Calculated properties

a-SiO2 (4.1 F/nm²), C atom (in C3H6O; bonded to 3 H and C; C-C 1.52 Å) of reacted acetone (inserted into a surface Si-O bond), adsorbed at an areal density of 0.69/nm²; r2SCAN ΔSCF on r2SCAN+rVV10 geometries (remark: not checked against measurements; one small patch, and a learned potential made the glass; the surface is metastable, as it has a lower form; other products may be lower); core-level C 1s binding-energy shift (relative to C bonded to 3 H and C in gaseous acetone) -0.27 eV; initial-state part of the C 1s shift (relative to C bonded to 3 H and C in gaseous acetone) 0.68 eV; final-state (screening) part of the C 1s shift (relative to C bonded to 3 H and C in gaseous acetone) -0.95 eV